Simulation summary

- BaCuAgSb2 (100) surface (P4/nmm, #129), BaCuAgSb2 termination above BaCuAgSb2: r²SCAN+rVV10 Ba surface-atom displacement along the outward normal, referenced to the slab center -0.03 Å, Cu surface-atom displacement along the outward normal, referenced to the slab center -0.16 Å, Ag surface-atom displacement along the outward normal, referenced to the slab center -0.30 Å, Sb surface-atom displacement along the outward normal, referenced to the slab center 0.14 Å
- MnVF5 (C2/c), (001) surface, ending in half a plane of MnF over F: r²SCAN+U F surface-atom displacement along the outward normal, referenced to the slab center -0.07 Å, Mn surface-atom displacement along the outward normal, referenced to the slab center -1.09 Å
- tetragonal NaAlH4 (001) surface, 2 H termination above NaAl: DFT-r2SCAN H surface-atom displacement along the outward normal, referenced to the slab center 0.04 Å
- Pt5AlP (100) surface (P4/mmm, #123), half a layer of Pt2Al termination above Pt3P: DFT-r2SCAN Pt surface-atom displacement along the outward normal, referenced to the slab center -0.12 Å, Al surface-atom displacement along the outward normal, referenced to the slab center -0.19 Å
- ordered Ga0.25Al0.75Sb (100) surface (P-43m, #215), half a layer of GaAl termination above 2 Sb: r²SCAN+rVV10 Ga surface-atom displacement along the outward normal, referenced to the slab center -0.22 Å, Al surface-atom displacement along the outward normal, referenced to the slab center -1.87 Å
- Ti4TaC5 (001) surface (I4/m, #87), Ti4TaC5 termination above Ti4TaC5: DFT-r2SCAN C surface-atom displacement along the outward normal, referenced to the slab center 0.02 Å, Ta surface-atom displacement along the outward normal, referenced to the slab center -0.11 Å, Ti surface-atom displacement along the outward normal, referenced to the slab center -0.10 Å
- BaV2(P2O7)2 (P-1), (010) surface, ending in half a plane of Ba over O: r²SCAN+U Ba surface-atom displacement along the outward normal, referenced to the slab center -0.20 Å
- Sb2Se3 (20-1) surface (C2/m, #12), SbSe termination above Se and Sb: r²SCAN+rVV10 Sb surface-atom displacement along the outward normal, referenced to the slab center -0.09 Å, Se surface-atom displacement along the outward normal, referenced to the slab center 0.36 Å
- LaZnIn5 (P4/mmm), (112) surface, ending in 2 In over LaZnIn: DFT-r2SCAN In surface-atom displacement along the outward normal, referenced to the slab center 0.04 Å
- BiO2 (C2/c), (100) surface, ending in half a plane of Bi over O: DFT-r2SCAN Bi surface-atom displacement along the outward normal, referenced to the slab center -0.65 Å
- Ba2Sr6Ca3 (0001) surface (R-3m, #166), Sr termination above Ba: DFT-r2SCAN Sr surface-atom displacement along the outward normal, referenced to the slab center -0.06 Å
- K2Co(CO3)2·4H2O (100) surface (P21/c, #14), H termination above O: r²SCAN+U+rVV10 H surface-atom displacement along the outward normal, referenced to the slab center -0.02 Å
- Ti2Co2Ir2GaAl (001) surface (P-4m2, #115), half a layer of TiGa termination above CoIr: DFT-r2SCAN Ti surface-atom displacement along the outward normal, referenced to the slab center -0.19 Å, Ga surface-atom displacement along the outward normal, referenced to the slab center -0.13 Å
- Sr8PtSi2O14 (20-1) surface (C2, #5), O termination above SiO: DFT-r2SCAN O surface-atom displacement along the outward normal, referenced to the slab center -0.40 Å
- cubic perovskite KNiF3 (210) surface, half a layer of KF termination above NiF2: r²SCAN+U K surface-atom displacement along the outward normal, referenced to the slab center -0.21 Å, F surface-atom displacement along the outward normal, referenced to the slab center -0.05 Å
- Zn2SnSe4 (100) surface (I-42m, #121), 2 Se termination above Zn2Sn: r²SCAN+rVV10 Se surface-atom displacement along the outward normal, referenced to the slab center 0.06 Å
- NpOs2 (100) surface (Fd-3m, #227), half a layer of Np termination above 2 Os: DFT-r2SCAN Np surface-atom displacement along the outward normal, referenced to the slab center -0.13 Å
- AgTi3S6 (2-1-14) surface (P-31c, #163), 3 S termination above AgTi3: DFT-r2SCAN S surface-atom displacement along the outward normal, referenced to the slab center -0.04 Å
- Rb8Fe2O7 (010) surface (P21/c, #14), Rb termination above Rb, O, FeO2, Rb, Rb, O, Rb, Rb, FeO2, O, Rb, Rb, Rb, Rb, O, FeO2, Rb and Rb: r²SCAN+U Rb surface-atom displacement along the outward normal, referenced to the slab center -0.17 Å
- Ni2TiSn (110) surface (Fm-3m, #225), Ni2TiSn termination above Ni2TiSn: DFT-r2SCAN Ni surface-atom displacement along the outward normal, referenced to the slab center -0.17 Å, Ti surface-atom displacement along the outward normal, referenced to the slab center -0.04 Å, Sn surface-atom displacement along the outward normal, referenced to the slab center 0.23 Å
- SnB4S7 (Pmn21), (100) surface, ending in half a plane of SnS over BS2: DFT-r2SCAN Sn surface-atom displacement along the outward normal, referenced to the slab center -0.02 Å, S surface-atom displacement along the outward normal, referenced to the slab center 0.11 Å
- Dy2NiSn6 (Cmmm), (001) surface, ending in half a plane of Dy2Sn2 over NiSn4: DFT-r2SCAN Dy surface-atom displacement along the outward normal, referenced to the slab center -0.28 Å, Sn surface-atom displacement along the outward normal, referenced to the slab center -0.12 Å
- HgCdS2 (R3m), (11-20) surface, ending in HgCdS2 over HgCdS2: r²SCAN+rVV10 Cd surface-atom displacement along the outward normal, referenced to the slab center -0.52 Å, Hg surface-atom displacement along the outward normal, referenced to the slab center -0.51 Å
- Cs2Ge2Se5 (110) surface (C2/c, #15), Cs termination above Se and 2 Se: r²SCAN+rVV10 Cs surface-atom displacement along the outward normal, referenced to the slab center -0.36 Å